First-principles data

zinc-blende cadmium telluride, defect pair of the H interstitial and substitutional Ag on the Cd site, charge 0, atom: Te with 1 Ag at 2.72 Å and 3 Cd at 2.81 to 2.82 Å, 2.7 Å from the defect
functional: HSE06 ΔSCF on r²SCAN geometries
remark: such values missed their lab check, which had only other elements
ΔE$_{B}$(Te 3d) relative to the perfect crystal: -0.17 eV